First-principles data

Within r²SCAN+rVV10 with HSE06 band edges, Cu(111)/β-NaFeO2-type LiGaO2(100) is found to have an electron barrier of 1.97 eV.
MnGaNbO6 [P42nm] was studied in r²SCAN+U, where its rms displacement along one axis at 0 K (Mn) equals 0.034 Å, its rms displacement along one axis at 0 K (Ga) equals 0.037 Å, its rms displacement along one axis at 0 K (Nb) equals 0.033 Å and its rms displacement along one axis at 0 K (O) equals 0.052 Å.